Crystal  Space group  Functional  Average distance d_avg from Te to the 2 nearest atoms [Å]
Si4TeS7  P1  r2SCAN+D3(BJ)  2.486
Sb2SnTe4Se  P1  HSE06+D3  2.797